When K₃Cu₂ZnF₉ (C2, monoclinic) is calculated with r2SCAN+U, the magnetic moment per atom is 0.00 μB/atom. When Ba2PdPt4In3 (P-4m2) is calculated with r2SCAN meta-GGA, the N(EF) is 0.46 per eV per atom. When SrHfRh (P4/nmm) is calculated with r2SCAN meta-GGA, the formation energy is -0.51 eV per atom. When Cs2B12Br12 (R-3) is calculated with r2SCAN+rVV10, the energy spacing of the two uppermost valence bands is 0.00 eV.